compound; space group; case; method; result
InS; -; two-dimensional crystal, uniaxial ε = -2.4% along the shortest lattice translation; DFT-PBEsol; "average nearest-neighbor distance ⟨dNN⟩ 2.506 Å; thickness d from the bottommost to the topmost atom 5.185 Å; smallest first-neighbour distance of sulfur 2.506 Å; longest S–X distance (X = first-shell neighbor) 2.516 Å; resulting in-plane strain in the transverse direction 0.750 %"
BiSbTe3; -; two-dimensional crystal, isotropic in-plane strain of +0.8%; DFT-PBEsol; "average nearest-neighbor distance ⟨dNN⟩ 3.046 Å; thickness d from the bottommost to the topmost atom 7.370 Å; smallest first-neighbour distance of bismuth 3.043 Å; longest Bi–X distance (X = first-shell neighbor) 3.229 Å"
Li2BiNbO6; R3; lattice parameters set to Li2TaNbO6 values; DFT-PBEsol; "average nearest-neighbor distance ⟨dNN⟩ 1.986 Å; average of the 6 shortest interatomic distances from the Bi site 2.122 Å"
Mg2GeSnN4; Pc; +2% biaxial strain parallel to (001), zero out-of-plane strain; DFT-PBE; "average nearest-neighbor distance ⟨dNN⟩ 2.007 Å; smallest first-neighbour distance of nitrogen 1.904 Å; longest N–X distance (X = first-shell neighbor) 2.215 Å"
GaVS2Se2; P-4m2; -4.5% biaxial strain parallel to (001), zero out-of-plane strain; PBE+D3(BJ); "average nearest-neighbor distance ⟨dNN⟩ 2.288 Å; smallest first-neighbour distance of gallium 2.379 Å; longest Ga–X distance (X = first-shell neighbor) 2.379 Å"
CsRb5Au2Ge8; Pmm2; -2.4% biaxial strain in the (001) plane, other dimensions held; DFT-PBEsol; "average nearest-neighbor distance ⟨dNN⟩ 2.861 Å; smallest first-neighbour distance of cesium 3.481 Å; longest Cs–X distance (X = first-shell neighbor) 3.926 Å"
Co3PdMn2; P3m1; [0001], [11-20] shear strain component = +6.75%; DFT-PBEsol; "average nearest-neighbor distance ⟨dNN⟩ 2.385 Å; smallest first-neighbour distance of palladium 2.515 Å; longest Pd–X distance (X = first-shell neighbor) 2.727 Å"
SnSiGe8C2; Cm; +1.6% biaxial strain in the (010) plane, other dimensions held; DFT-PBEsol; "average nearest-neighbor distance ⟨dNN⟩ 2.228 Å; smallest first-neighbour distance of silicon 1.903 Å; longest Si–X distance (X = first-shell neighbor) 1.903 Å"
K2MnS2; Ibam; under uniaxial strain of +1.6% in the [100] direction, other dimensions fixed; DFT-PBEsol; "average nearest-neighbor distance ⟨dNN⟩ 2.707 Å; smallest first-neighbour distance of sulfur 2.410 Å; longest S–X distance (X = first-shell neighbor) 2.410 Å"
WMo3S5Se3; Pm; [010], [001] shear strain component = +4.5%; PBE+D3(BJ); "average nearest-neighbor distance ⟨dNN⟩ 2.429 Å; smallest first-neighbour distance of molybdenum 2.395 Å; longest Mo–X distance (X = first-shell neighbor) 2.530 Å"
cubic VFeSb; -; lattice parameters set to NbFeSb values; DFT-PBEsol; "average nearest-neighbor distance ⟨dNN⟩ 2.549 Å; average of the 4 shortest interatomic distances from the V site 2.549 Å"
HfSiO4; P21; -; DFT-PBEsol; "average nearest-neighbor distance ⟨dNN⟩ 1.677 Å; a 5.803 Å; unit-cell edge length b 9.451 Å; unit cell dimension c 5.803 Å; angle between the a and c axes of the conventional cell 120.0 degrees"